Simulation summary

At the MACE-MPA-0 (machine-learned potential) level, Hf4SbC2As (P-6m2) shows a formation energy of -0.9 eV/atom. At the SCAN+rVV10 level, TaSe2H (#160) shows a volume of 17 Å³/atom. According to r²SCAN, Sn2AuCo (#164) has a density of 10.62 g/cm³, a mean distance to the nearest neighbour of 2.615 Å, a lattice constant a of 4.094 Å, a lattice constant c of 5.316 Å and a mean distance from the Co site to its 8 nearest neighbours of 2.615 Å. At the PBEsol level, YLiTe2 (#164) shows a formation energy of -1.3 eV/atom. According to PET-MAD-S 1.6 (machine-learned potential), Mo5Nb3 (#99) (remark: without LO-TO splitting) has a highest zone-center phonon frequency of 237 cm-1. According to r²SCAN, AlGa2N2As (#156) (at 4 gigapascals) has a volume of 14 Å³/atom. At the PBE0 level, ordered Cd0.8Zn0.2S0.2Se0.8 (#160) shows a calculated band gap of 2.2 eV. At the r²SCAN level, AgLiAu6 (#65) (uniaxially strained by -0.75% along [010]) shows a volume of 17 Å³/atom. According to GLLB-SC, NiAs-type BaO (-2% (10-10) biaxial strain) has a calculated smallest direct gap of 5.228 eV. Experimentally, unstrained BaO (NaCl type, Fm-3m) has a smallest direct gap of 3.98 eV (single crystal, 2 K, direct gap at X point). At the vdW-DF-C09 level, ordered Cd0.5Hg0.25Zn0.25S (#160) (uniaxially strained by +2% along [1-100]) shows an energy relative to the unstrained cell of 1.241 meV/atom and a uniaxial stress, positive in tension of 0.927 GPa. According to r²SCAN, titanite-type CaGe2O5 (C2/c) (-3% uniaxial strain along [010]) has a lowest optical phonon at the zone centre (negative if imaginary) of 87.61 cm⁻¹, a mean electronic relative permittivity of 3.513 and a long-wavelength refractive index (mean over directions) of 1.874. At the r²SCAN level, ordered In0.8Al0.2Sb0.6P0.4 (#8) (+0.5% (001) biaxial strain) shows a longest distance from Al to its first shell of neighbours of 2.688 Å and a strain normal to the (001) plane of -0.486 %.